Relaxed structures from a DFT study of B at the coincidence interface of Rh(111) with β-Si3N4(0001)

They can include metastable forms and reference structures, such as a clean host or a free molecule. Learned potentials proposed many of the starting structures, and made any amorphous part.

A slab (BN96Rh125Si72), relaxed in r2SCAN with the first 67 atoms held:
294
Lattice="13.4368 0 0 -6.7184 11.6366 0 0 0 34" pbc="T T F"
N 11.208 1.063 15.329
N 2.041 1.396 15.323
N 6.912 1.42 15.329
N 4.489 4.951 15.323
N 0.187 5.293 15.323
N 8.804 5.268 15.328
N -2.246 8.872 15.328
N 6.876 9.137 15.328
N 2.033 9.157 15.329
Si 5.164 1.599 15.392
Si -1.199 2.487 15.392
Si 9.484 3.669 15.429
Si -1.53 5.523 15.445
Si 5.546 6.323 15.445
Si 2.751 7.554 15.392
Si 5.152 9.348 15.429
Si -1.201 10.26 15.429
Si -4.018 11.432 15.445
N -2.229 3.907 15.501
N 4.496 7.736 15.501
N -2.269 11.634 15.501
N 2.239 3.88 16.629
N 8.957 0.001 16.717
Si 1.521 2.249 16.732
N -0.155 2.424 16.71
N 4.697 2.535 16.71
Si 4.01 4.074 16.732
Si 1.185 5.317 16.732
N 2.175 6.682 16.71
N -4.48 7.759 16.713
Si 10.708 0.245 16.761
Si 7.87 1.396 16.761
N 9.006 2.753 16.848
Si 8.342 6.039 16.802
N 6.59 6.101 16.846
N -1.86 6.539 16.846
Si -2.683 8.087 16.802
Si 7.775 9.151 16.802
Si 1.574 9.999 16.761
N 4.597 10.22 16.848
N -0.169 10.304 16.848
N -4.733 10.638 16.846
Rh 6.217 4.757 18.527
Rh -0.51 6.887 18.527
Rh -5.709 11.633 18.527
Rh 10.272 2.327 18.563
Rh 8.904 4.658 18.646
Rh -1.767 9.263 18.646
Rh 3.595 9.336 18.563
Rh 6.298 9.356 18.646
Rh -0.433 11.614 18.563
Rh -0.466 2.344 18.696
Rh 4.921 2.306 18.696
Rh 2.261 6.99 18.696
Rh 3.647 0.03 18.823
Rh 8.957 0.001 18.842
Rh 11.728 0.05 18.779
Rh 7.529 2.376 18.779
Rh -1.799 4.586 18.823
Rh -3.114 6.835 18.813
Rh 4.869 7.025 18.823
Rh 7.474 7.038 18.813
Rh 0.896 9.214 18.779
Rh -4.362 9.404 18.813
Rh 2.267 2.317 18.878
Rh 0.871 4.637 18.878
Rh 3.578 4.686 18.878
N 4.518 8.065 6.31
B 5.927 7.635 6.389
N 4.479 0.033 6.497
N 11.032 4.004 6.532
N 11.093 1.169 6.742
N 2.016 1.438 6.668
N 6.927 1.492 6.714
N 4.955 4.678 6.738
N 0.177 5.282 6.691
N -2.236 8.834 6.704
N 2.039 9.222 6.719
Si 5.156 9.698 6.683
N 8.266 5.216 6.771
Si 6.255 5.678 6.79
N 6.706 8.864 6.769
Si 2.779 0.055 6.921
Si -1.398 5.383 6.943
Si 2.917 7.881 6.89
Si 5.339 1.507 6.95
Si 11.926 2.517 6.981
Si 9.323 3.952 6.969
Si -1.421 10.195 6.953
Si 1.548 2.33 8.016
N 2.304 3.928 7.993
Si 4.091 4.076 8.038
Si 1.255 5.335 8.004
N 8.924 0.047 8.123
Si 10.651 0.286 8.116
Si 7.878 1.437 8.099
N -0.241 2.563 8.132
N 2.365 6.738 8.069
N -4.446 7.755 8.067
Si -2.709 7.988 8.073
Si 7.881 9.095 8.062
Si 1.532 10.061 8.069
N -4.529 10.573 8.089
N 4.611 2.375 8.212
N 8.967 2.867 8.21
N -2.091 6.327 8.169
N -0.241 10.296 8.172
N 4.709 10.346 8.204
Si 8.309 6.18 8.267
N 6.619 6.299 8.385
N 1.942 1.432 9.544
N 0.274 5.39 9.537
N 4.488 7.795 9.527
N 11.196 1.072 9.618
N 6.927 1.464 9.612
Si -1.181 2.46 9.631
N -2.2 3.896 9.566
N 4.505 4.895 9.585
Si -1.478 5.516 9.632
Si 5.503 6.333 9.649
Si 2.734 7.602 9.579
N -2.212 8.763 9.591
N 1.967 9.188 9.573
N 6.961 9.207 9.564
Si 5.21 9.401 9.591
Si -1.218 10.207 9.64
Si -4.061 11.461 9.6
N -2.289 11.611 9.559
Si 5.171 1.59 9.651
Si 9.493 3.689 9.684
N 8.824 5.301 9.674
N 8.958 0.004 11.037
Si 10.705 0.199 11.037
Si 7.915 1.415 11.04
Si 1.535 2.283 11.011
N 2.238 3.888 11.004
Si 3.985 4.076 11.016
Si 1.219 5.319 10.998
N 2.253 6.743 11.015
N -4.481 7.761 11.031
Si -2.731 7.948 11.035
Si 7.912 9.176 11.024
Si 1.528 10.035 11.021
N 4.725 10.233 11.047
N -4.513 10.615 11.042
N -0.214 2.463 11.053
N 4.683 2.453 11.064
N 8.962 2.841 11.084
Si 8.245 6.156 11.084
N 6.494 6.334 11.099
N -1.987 6.353 11.06
N -0.231 10.22 11.06
N 11.218 1.03 12.482
N 1.996 1.413 12.459
N 6.937 1.446 12.482
Si 5.181 1.61 12.504
Si -1.199 2.464 12.497
Si 9.457 3.692 12.531
N -2.235 3.89 12.509
N 4.496 4.906 12.472
N 0.232 5.336 12.452
N 8.725 5.29 12.508
Si -1.517 5.5 12.517
Si 5.518 6.338 12.533
Si 2.734 7.574 12.478
N 4.481 7.762 12.506
N -2.229 8.791 12.477
N 1.994 9.173 12.466
N 6.938 9.198 12.471
Si 5.187 9.37 12.5
Si -1.207 10.223 12.513
Si -3.999 11.448 12.506
N -2.248 11.635 12.507
N 8.958 0 13.937
Si 10.708 0.184 13.916
Si 7.924 1.42 13.917
Si 1.526 2.269 13.905
N -0.224 2.456 13.923
N 4.702 2.458 13.928
N 2.237 3.88 13.915
Si 3.989 4.068 13.909
Si 1.203 5.308 13.902
Si 8.254 6.151 13.941
N 2.237 6.732 13.913
N -4.481 7.762 13.941
Si -2.734 7.961 13.926
Si 7.907 9.175 13.921
Si 1.525 10.03 13.911
N 4.7 10.212 13.95
N 8.965 2.839 13.962
N 6.507 6.323 13.972
N -2.003 6.361 13.958
N -0.225 10.221 13.953
N -4.505 10.604 13.953
Rh 11.618 1.545 20.849
Rh 2.25 8.556 20.849
Rh 0.89 1.525 20.922
Rh 6.286 1.527 20.85
Rh 4.948 3.885 20.922
Rh 0.877 6.218 20.921
Rh 8.922 6.186 20.914
Rh -3.104 8.509 20.913
Rh 4.916 8.555 20.949
Rh 7.617 8.569 20.913
Rh 3.631 1.54 20.979
Rh 8.952 1.556 20.959
Rh -0.479 3.838 20.98
Rh 2.239 3.873 21.031
Rh 7.598 3.891 20.963
Rh 10.287 3.853 20.952
Rh -1.786 6.184 20.963
Rh 3.565 6.249 20.98
Rh 6.25 6.205 20.964
Rh -0.453 8.509 20.964
Rh 0.889 10.849 20.958
Rh -4.467 10.873 20.963
Rh -1.767 10.855 20.953
Rh 3.593 10.858 20.961
Rh 6.292 10.863 20.966
Rh -0.44 0.773 23.133
Rh 2.244 0.774 23.149
Rh 4.942 0.773 23.14
Rh 7.616 0.776 23.129
Rh 10.303 0.768 23.128
Rh 6.266 3.105 23.133
Rh 8.947 3.106 23.143
Rh 11.637 3.084 23.143
Rh -0.449 5.421 23.149
Rh 4.921 5.429 23.148
Rh 10.289 5.417 23.131
Rh 0.89 7.747 23.134
Rh 3.574 7.768 23.14
Rh 6.268 7.769 23.129
Rh 8.957 7.753 23.093
Rh -3.122 10.075 23.132
Rh -0.45 10.069 23.144
Rh 2.234 10.08 23.13
Rh 4.938 10.087 23.145
Rh 0.887 3.1 23.166
Rh 3.585 3.091 23.167
Rh 2.244 5.434 23.165
Rh 7.595 5.435 23.152
Rh -1.79 7.734 23.152
Rh -5.806 10.092 23.155
Rh 0.891 -0.001 25.324
Rh 11.643 0 25.324
Rh -0.458 2.32 25.312
Rh 2.241 2.322 25.338
Rh 4.934 2.317 25.312
Rh 7.611 2.318 25.324
Rh 10.294 2.319 25.305
Rh -1.798 4.645 25.324
Rh 0.894 4.647 25.338
Rh 6.268 4.644 25.323
Rh 8.954 4.649 25.319
Rh 3.58 4.651 25.336
Rh -3.143 6.974 25.298
Rh -0.443 6.978 25.323
Rh 2.241 6.988 25.311
Rh 4.925 6.984 25.324
Rh 7.614 6.987 25.297
Rh -4.472 9.3 25.3
Rh -1.789 9.301 25.32
Rh 0.9 9.305 25.324
Rh 3.584 9.311 25.304
Rh 6.272 9.306 25.32
Rh -3.128 11.628 25.325
Rh -0.443 11.629 25.304
Rh 2.239 11.631 25.312
Rh 0.895 1.549 27.476
Rh 3.587 1.546 27.479
Rh 6.271 1.545 27.472
Rh 8.955 1.546 27.47
Rh 11.64 1.552 27.471
Rh -0.455 3.875 27.481
Rh 2.239 3.878 27.492
Rh 4.927 3.877 27.475
Rh 7.612 3.879 27.478
Rh 10.299 3.878 27.475
Rh -1.791 6.207 27.46
Rh 0.896 6.207 27.474
Rh 3.584 6.21 27.479
Rh 6.272 6.204 27.46
Rh 8.956 6.208 27.46
Rh -3.138 8.53 27.462
Rh -0.448 8.53 27.479
Rh 2.243 8.534 27.471
Rh 4.927 8.534 27.475
Rh 7.617 8.53 27.463
Rh -4.482 10.86 27.462
Rh -1.791 10.858 27.476
Rh 0.9 10.859 27.471
Rh 3.581 10.863 27.472
Rh 6.271 10.861 27.478

A slab (N96Rh125Si72), relaxed in r2SCAN with the first 67 atoms held:
293
Lattice="13.4368 0 0 -6.7184 11.6366 0 0 0 34" pbc="T T F"
N 11.208 1.063 15.329
N 2.041 1.396 15.323
N 6.912 1.42 15.329
N 4.489 4.951 15.323
N 0.187 5.293 15.323
N 8.804 5.268 15.328
N -2.246 8.872 15.328
N 6.876 9.137 15.328
N 2.033 9.157 15.329
Si 5.164 1.599 15.392
Si -1.199 2.487 15.392
Si 9.484 3.669 15.429
Si -1.53 5.523 15.445
Si 5.546 6.323 15.445
Si 2.751 7.554 15.392
Si 5.152 9.348 15.429
Si -1.201 10.26 15.429
Si -4.018 11.432 15.445
N -2.229 3.907 15.501
N 4.496 7.736 15.501
N -2.269 11.634 15.501
N 2.239 3.88 16.629
N 8.957 0.001 16.717
Si 1.521 2.249 16.732
N -0.155 2.424 16.71
N 4.697 2.535 16.71
Si 4.01 4.074 16.732
Si 1.185 5.317 16.732
N 2.175 6.682 16.71
N -4.48 7.759 16.713
Si 10.708 0.245 16.761
Si 7.87 1.396 16.761
N 9.006 2.753 16.848
Si 8.342 6.039 16.802
N 6.59 6.101 16.846
N -1.86 6.539 16.846
Si -2.683 8.087 16.802
Si 7.775 9.151 16.802
Si 1.574 9.999 16.761
N 4.597 10.22 16.848
N -0.169 10.304 16.848
N -4.733 10.638 16.846
Rh 6.217 4.757 18.527
Rh -0.51 6.887 18.527
Rh -5.709 11.633 18.527
Rh 10.272 2.327 18.563
Rh 8.904 4.658 18.646
Rh -1.767 9.263 18.646
Rh 3.595 9.336 18.563
Rh 6.298 9.356 18.646
Rh -0.433 11.614 18.563
Rh -0.466 2.344 18.696
Rh 4.921 2.306 18.696
Rh 2.261 6.99 18.696
Rh 3.647 0.03 18.823
Rh 8.957 0.001 18.842
Rh 11.728 0.05 18.779
Rh 7.529 2.376 18.779
Rh -1.799 4.586 18.823
Rh -3.114 6.835 18.813
Rh 4.869 7.025 18.823
Rh 7.474 7.038 18.813
Rh 0.896 9.214 18.779
Rh -4.362 9.404 18.813
Rh 2.267 2.317 18.878
Rh 0.871 4.637 18.878
Rh 3.578 4.686 18.878
N 4.249 8.01 6.247
N 4.499 0.036 6.508
N 11.019 3.981 6.535
N 11.056 1.158 6.725
N 2.026 1.433 6.67
N 6.936 1.55 6.741
N 5.056 4.401 6.716
N 0.153 5.249 6.7
N -2.196 8.822 6.718
N 1.639 9.159 6.688
N 6.884 9.185 6.716
N 8.206 5.075 6.796
Si 2.716 7.958 6.828
Si 2.798 0.057 6.94
Si 5.267 9.137 6.852
Si 5.343 1.513 6.964
Si 11.929 2.476 6.963
Si 9.342 3.827 6.971
Si -1.418 5.372 6.951
Si -1.399 10.193 6.964
Si 6.446 5.13 7.061
Si 1.536 2.311 8.014
N 2.291 3.922 7.985
Si 1.239 5.348 8.008
Si 7.878 9.208 8.03
N 8.925 0 8.106
Si 10.671 0.174 8.06
Si 7.885 1.388 8.118
N -0.251 2.537 8.124
Si 4.056 4.003 8.056
N 2.299 6.757 8.063
N -4.445 7.791 8.063
Si -2.704 7.999 8.082
Si 1.449 10.043 8.069
N 4.671 10.21 8.139
N 8.967 2.823 8.249
N -2.123 6.308 8.177
N -0.289 10.374 8.235
N -4.433 10.6 8.151
N 4.581 2.325 8.253
Si 8.324 6.249 8.258
N 6.593 6.284 8.276
N 0.257 5.37 9.546
N 4.486 7.78 9.543
N 11.215 1.004 9.58
N 1.936 1.438 9.555
N 6.931 1.456 9.627
Si -1.194 2.419 9.618
N -2.211 3.873 9.57
N 4.513 4.879 9.553
N 8.8 5.304 9.644
Si -1.49 5.496 9.637
Si 5.484 6.345 9.61
Si 2.718 7.594 9.553
N -2.207 8.759 9.608
N 1.946 9.178 9.571
N 6.966 9.215 9.577
Si 5.21 9.398 9.585
Si -4.044 11.477 9.632
N -2.288 11.622 9.646
Si 5.176 1.572 9.686
Si 9.487 3.686 9.692
Si -1.239 10.22 9.679
N 8.957 -0.001 11.04
Si 10.706 0.181 11.021
Si 7.918 1.408 11.049
Si 1.526 2.285 11.011
N -0.225 2.454 11.047
N 2.238 3.891 11.004
Si 3.984 4.077 11.011
Si 1.214 5.321 10.997
N 2.253 6.737 11.01
N 8.955 7.758 11.039
Si -2.733 7.942 11.042
Si 7.91 9.181 11.024
Si 1.525 10.028 11.018
N 4.716 10.219 11.048
N 4.693 2.464 11.081
N 8.958 2.843 11.092
Si 8.243 6.157 11.074
N -1.999 6.339 11.064
N 6.49 6.323 11.057
N -0.23 10.219 11.085
N -4.513 10.617 11.065
N 4.47 0.001 12.537
N 11.214 1.024 12.471
N 1.996 1.417 12.462
N 6.938 1.445 12.491
Si 5.182 1.611 12.516
Si -1.204 2.458 12.492
Si 9.456 3.692 12.535
N -2.237 3.886 12.517
N 4.496 4.91 12.464
N 0.23 5.335 12.455
N 8.719 5.288 12.5
Si -1.519 5.496 12.519
Si 5.52 6.34 12.513
Si 2.735 7.57 12.47
N 4.483 7.758 12.508
N -2.229 8.788 12.485
N 1.997 9.169 12.467
N 6.936 9.191 12.477
Si 5.187 9.365 12.497
Si -1.207 10.223 12.527
Si -4 11.45 12.517
Si 10.709 0.182 13.909
Si 7.926 1.418 13.919
Si 1.524 2.271 13.904
N -0.226 2.454 13.922
N 4.704 2.465 13.936
N 2.238 3.883 13.919
Si 3.989 4.072 13.904
Si 1.204 5.311 13.9
Si 8.252 6.15 13.936
N 2.239 6.732 13.913
N 8.955 7.76 13.948
Si -2.735 7.959 13.927
Si 7.905 9.173 13.921
Si 1.527 10.027 13.908
N 2.241 11.635 13.941
N 8.965 2.838 13.966
N 6.505 6.319 13.963
N -2.006 6.358 13.962
N -0.222 10.219 13.963
N 4.7 10.21 13.951
N -4.508 10.603 13.962
Rh 11.618 1.544 20.849
Rh 2.249 8.555 20.85
Rh 0.89 1.524 20.922
Rh 6.286 1.526 20.85
Rh 4.947 3.884 20.921
Rh 0.877 6.217 20.921
Rh 8.921 6.185 20.913
Rh -3.104 8.508 20.913
Rh 4.915 8.554 20.949
Rh 7.617 8.569 20.912
Rh 3.631 1.54 20.979
Rh 8.952 1.555 20.958
Rh -0.479 3.837 20.979
Rh 2.238 3.872 21.031
Rh 7.598 3.89 20.963
Rh 10.286 3.852 20.951
Rh -1.786 6.183 20.962
Rh 3.564 6.248 20.979
Rh 6.25 6.204 20.963
Rh -0.454 8.507 20.964
Rh 0.888 10.848 20.957
Rh -4.467 10.873 20.963
Rh -1.767 10.854 20.953
Rh 3.592 10.856 20.96
Rh 6.292 10.862 20.966
Rh -0.441 0.771 23.133
Rh 2.243 0.772 23.148
Rh 4.942 0.771 23.14
Rh 7.616 0.774 23.128
Rh 10.302 0.766 23.127
Rh 6.266 3.103 23.133
Rh 8.947 3.104 23.143
Rh 11.637 3.082 23.143
Rh -0.45 5.419 23.148
Rh 4.921 5.427 23.148
Rh 10.289 5.415 23.13
Rh 0.89 7.745 23.133
Rh 3.573 7.766 23.14
Rh 6.268 7.767 23.128
Rh 8.957 7.751 23.092
Rh -3.122 10.073 23.131
Rh -0.45 10.067 23.143
Rh 2.233 10.078 23.128
Rh 4.938 10.085 23.145
Rh 0.886 3.098 23.166
Rh 3.585 3.089 23.166
Rh 2.244 5.433 23.165
Rh 7.595 5.433 23.151
Rh -1.791 7.732 23.152
Rh -5.807 10.09 23.154
Rh -0.459 2.317 25.311
Rh 2.241 2.32 25.338
Rh 4.934 2.314 25.311
Rh 7.61 2.315 25.323
Rh 10.294 2.317 25.304
Rh -1.799 4.642 25.323
Rh 0.894 4.645 25.337
Rh 3.579 4.649 25.336
Rh 6.267 4.642 25.322
Rh 8.953 4.647 25.318
Rh -3.144 6.971 25.298
Rh -0.444 6.976 25.323
Rh 2.24 6.986 25.31
Rh 4.924 6.982 25.323
Rh 7.614 6.985 25.297
Rh -4.472 9.297 25.299
Rh -1.79 9.299 25.32
Rh 0.899 9.303 25.323
Rh 3.583 9.309 25.303
Rh 6.271 9.304 25.32
Rh -5.828 11.634 25.323
Rh -3.129 11.626 25.323
Rh -0.444 11.627 25.303
Rh 2.239 11.629 25.311
Rh 4.924 11.634 25.323
Rh 0.894 1.547 27.475
Rh 3.587 1.543 27.478
Rh 6.27 1.542 27.471
Rh 8.954 1.544 27.47
Rh 11.639 1.55 27.471
Rh -0.456 3.872 27.48
Rh 2.238 3.875 27.492
Rh 4.926 3.874 27.474
Rh 7.611 3.877 27.477
Rh 10.298 3.876 27.475
Rh -1.791 6.204 27.459
Rh 0.896 6.204 27.473
Rh 3.584 6.207 27.478
Rh 6.271 6.201 27.459
Rh 8.956 6.205 27.46
Rh -3.139 8.527 27.461
Rh -0.449 8.527 27.478
Rh 2.242 8.532 27.47
Rh 4.926 8.531 27.475
Rh 7.617 8.527 27.462
Rh -4.483 10.857 27.461
Rh -1.791 10.855 27.475
Rh 0.899 10.857 27.47
Rh 3.58 10.861 27.471
Rh 6.27 10.858 27.477

A slab (BN96Rh125Si72), relaxed in r2SCAN with the first 67 atoms held:
294
Lattice="13.4368 0 0 -6.7184 11.6366 0 0 0 34" pbc="T T F"
N 11.208 1.063 15.329
N 2.041 1.396 15.323
N 6.912 1.42 15.329
N 4.489 4.951 15.323
N 0.187 5.293 15.323
N 8.804 5.268 15.328
N -2.246 8.872 15.328
N 6.876 9.137 15.328
N 2.033 9.157 15.329
Si 5.164 1.599 15.392
Si -1.199 2.487 15.392
Si 9.484 3.669 15.429
Si -1.53 5.523 15.445
Si 5.546 6.323 15.445
Si 2.751 7.554 15.392
Si 5.152 9.348 15.429
Si -1.201 10.26 15.429
Si -4.018 11.432 15.445
N -2.229 3.907 15.501
N 4.496 7.736 15.501
N -2.269 11.634 15.501
N 2.239 3.88 16.629
N 8.957 0.001 16.717
Si 1.521 2.249 16.732
N -0.155 2.424 16.71
N 4.697 2.535 16.71
Si 4.01 4.074 16.732
Si 1.185 5.317 16.732
N 2.175 6.682 16.71
N -4.48 7.759 16.713
Si 10.708 0.245 16.761
Si 7.87 1.396 16.761
N 9.006 2.753 16.848
Si 8.342 6.039 16.802
N 6.59 6.101 16.846
N -1.86 6.539 16.846
Si -2.683 8.087 16.802
Si 7.775 9.151 16.802
Si 1.574 9.999 16.761
N 4.597 10.22 16.848
N -0.169 10.304 16.848
N -4.733 10.638 16.846
Rh 6.217 4.757 18.527
Rh -0.51 6.887 18.527
Rh -5.709 11.633 18.527
Rh 10.272 2.327 18.563
Rh 8.904 4.658 18.646
Rh -1.767 9.263 18.646
Rh 3.595 9.336 18.563
Rh 6.298 9.356 18.646
Rh -0.433 11.614 18.563
Rh -0.466 2.344 18.696
Rh 4.921 2.306 18.696
Rh 2.261 6.99 18.696
Rh 3.647 0.03 18.823
Rh 8.957 0.001 18.842
Rh 11.728 0.05 18.779
Rh 7.529 2.376 18.779
Rh -1.799 4.586 18.823
Rh -3.114 6.835 18.813
Rh 4.869 7.025 18.823
Rh 7.474 7.038 18.813
Rh 0.896 9.214 18.779
Rh -4.362 9.404 18.813
Rh 2.267 2.317 18.878
Rh 0.871 4.637 18.878
Rh 3.578 4.686 18.878
N -2.451 11.007 6.247
N 11.003 3.118 6.253
N 3.947 7.262 6.33
B 3.761 8.753 6.393
Si 5.375 6.186 6.648
N 11.591 0.322 6.74
N 2.05 1.275 6.693
N 6.981 2.049 6.707
N 8.842 5.135 6.748
N -1.738 8.303 6.725
Si 11.995 1.954 6.807
N 4.856 4.489 6.776
N 0.65 6.284 6.804
N 2.282 8.927 6.798
N 6.788 9.488 6.769
Si -1.387 9.97 6.842
Si 5.27 10.123 6.81
Si 9.609 3.71 6.897
Si 2.267 7.216 6.934
Si -3.885 11.508 6.888
Si 5.7 2.972 7.028
Si -0.874 6.899 7.076
N 8.881 0.004 7.948
Si 7.887 1.503 8.041
Si 1.486 2.135 7.997
N 2.131 3.835 7.982
Si 8.223 6.068 7.986
N 8.882 7.745 7.962
Si 7.814 9.22 8.044
N -0.291 2.366 8.052
N 6.431 6.333 8.075
Si 1.605 9.988 8.063
N -0.195 10.147 8.063
Si 10.616 0.11 8.216
Si 3.853 4.053 8.209
N -1.948 6.356 8.232
Si -2.87 7.889 8.168
N -4.424 10.516 8.207
N 4.636 2.505 8.261
N 9.067 2.756 8.252
Si 1.236 5.272 8.26
N 4.52 10.179 8.407
N 2.412 6.499 8.454
N -2.242 11.612 9.52
N 11.161 1.038 9.599
N 1.967 1.397 9.56
N 6.939 1.426 9.554
Si 5.191 1.574 9.598
Si -1.228 2.441 9.562
Si 9.422 3.698 9.633
N 11.179 3.869 9.557
N 4.459 4.908 9.607
N 0.196 5.275 9.62
N 8.686 5.302 9.563
Si -1.544 5.432 9.646
Si 5.518 6.322 9.583
N 4.508 7.742 9.635
N -2.252 8.778 9.555
N 1.964 9.132 9.577
N 6.947 9.193 9.606
Si -1.203 10.204 9.579
Si -4.013 11.428 9.616
Si 2.794 7.567 9.72
Si 5.21 9.338 9.685
Si 10.702 0.171 11.049
Si 7.915 1.413 11.005
Si 1.513 2.253 11
N -0.242 2.444 11.001
N 4.707 2.436 11.041
N 2.238 3.869 10.998
Si 3.995 4.048 11.047
Si 8.238 6.144 11.012
N 6.49 6.305 11.037
N -4.476 7.751 11.007
Si -2.741 7.941 11.037
Si 7.92 9.172 11.03
Si 1.518 10.015 11.019
N -0.237 10.189 11.018
N 2.233 11.619 10.987
N 8.927 2.852 11.069
Si 1.208 5.29 11.074
N -2.01 6.335 11.055
N 2.217 6.729 11.118
N 4.714 10.211 11.114
N -4.484 10.598 11.067
N 11.206 1.028 12.474
N 1.984 1.406 12.456
N 6.943 1.424 12.46
Si 5.189 1.599 12.49
Si -1.209 2.462 12.473
Si 9.436 3.691 12.511
N 11.187 3.881 12.5
N 4.505 4.894 12.475
N 0.209 5.31 12.486
N 8.722 5.296 12.468
Si -1.543 5.489 12.524
Si 5.525 6.332 12.506
Si 2.73 7.573 12.536
N 4.48 7.753 12.537
N -2.22 8.781 12.467
N 1.989 9.172 12.473
N 6.946 9.183 12.485
Si 5.197 9.36 12.54
Si -1.208 10.218 12.494
Si -3.999 11.442 12.514
N -2.246 11.63 12.497
N 8.957 0.002 13.926
Si 10.706 0.186 13.918
Si 7.921 1.423 13.909
Si 1.52 2.264 13.903
N -0.231 2.453 13.907
N 4.709 2.452 13.918
N 2.24 3.876 13.909
Si 3.995 4.06 13.916
Si 1.201 5.296 13.923
Si 8.259 6.144 13.92
N 2.228 6.723 13.943
N -4.475 7.758 13.935
Si -2.733 7.96 13.926
Si 7.914 9.168 13.929
Si 1.52 10.035 13.914
N -0.229 10.22 13.94
N 8.955 2.845 13.954
N 6.509 6.314 13.954
N -2.009 6.358 13.96
N 4.699 10.215 13.968
N -4.5 10.6 13.96
Rh 6.286 1.526 20.85
Rh 11.618 1.545 20.849
Rh 2.249 8.556 20.85
Rh 0.89 1.524 20.922
Rh 4.948 3.885 20.922
Rh 0.877 6.218 20.922
Rh 8.921 6.186 20.914
Rh -3.104 8.508 20.913
Rh 4.916 8.554 20.949
Rh 7.617 8.569 20.913
Rh 3.631 1.54 20.98
Rh 8.952 1.556 20.959
Rh -0.479 3.837 20.98
Rh 2.238 3.872 21.031
Rh 7.598 3.89 20.963
Rh 10.286 3.852 20.952
Rh -1.786 6.184 20.963
Rh 3.565 6.249 20.98
Rh 6.25 6.205 20.964
Rh -0.454 8.508 20.964
Rh 0.889 10.849 20.958
Rh -4.467 10.873 20.964
Rh -1.767 10.855 20.953
Rh 3.593 10.857 20.961
Rh 6.292 10.863 20.966
Rh -0.441 0.772 23.133
Rh 2.244 0.773 23.149
Rh 4.942 0.772 23.14
Rh 7.616 0.775 23.129
Rh 10.303 0.767 23.128
Rh 6.266 3.104 23.133
Rh 8.947 3.105 23.143
Rh 11.637 3.083 23.143
Rh -0.449 5.42 23.149
Rh 4.921 5.428 23.149
Rh 10.289 5.416 23.131
Rh 0.89 7.746 23.134
Rh 3.573 7.767 23.14
Rh 6.268 7.768 23.129
Rh 8.957 7.752 23.093
Rh -3.122 10.074 23.132
Rh -0.45 10.068 23.144
Rh 2.234 10.079 23.13
Rh 4.938 10.086 23.145
Rh 0.886 3.099 23.166
Rh 3.585 3.09 23.167
Rh 2.244 5.434 23.165
Rh 7.595 5.434 23.152
Rh -1.791 7.734 23.152
Rh -5.806 10.091 23.155
Rh -0.458 2.318 25.312
Rh 2.241 2.321 25.339
Rh 4.934 2.316 25.312
Rh 7.611 2.317 25.324
Rh 10.294 2.318 25.305
Rh -1.798 4.644 25.324
Rh 0.894 4.646 25.338
Rh 6.268 4.643 25.323
Rh 8.953 4.648 25.319
Rh 3.58 4.65 25.337
Rh -3.144 6.973 25.299
Rh -0.443 6.977 25.324
Rh 2.241 6.987 25.311
Rh 4.925 6.983 25.324
Rh 7.614 6.986 25.298
Rh -4.472 9.298 25.3
Rh -1.789 9.3 25.32
Rh 0.9 9.304 25.324
Rh 3.584 9.31 25.304
Rh 6.272 9.305 25.32
Rh -5.828 11.635 25.324
Rh -3.129 11.627 25.325
Rh -0.444 11.628 25.304
Rh 2.239 11.63 25.312
Rh 4.924 11.635 25.324
Rh 0.895 1.548 27.476
Rh 3.587 1.544 27.479
Rh 6.271 1.544 27.472
Rh 8.955 1.545 27.471
Rh 11.64 1.551 27.471
Rh -0.455 3.874 27.481
Rh 2.239 3.877 27.493
Rh 4.927 3.876 27.475
Rh 7.612 3.878 27.478
Rh 10.298 3.877 27.476
Rh -1.791 6.206 27.461
Rh 0.896 6.205 27.474
Rh 3.584 6.209 27.479
Rh 6.272 6.202 27.46
Rh 8.956 6.206 27.46
Rh -3.139 8.528 27.462
Rh -0.449 8.529 27.479
Rh 2.243 8.533 27.471
Rh 4.927 8.532 27.476
Rh 7.617 8.529 27.463
Rh -4.483 10.858 27.462
Rh -1.791 10.856 27.476
Rh 0.899 10.858 27.471
Rh 3.581 10.862 27.472
Rh 6.271 10.859 27.478
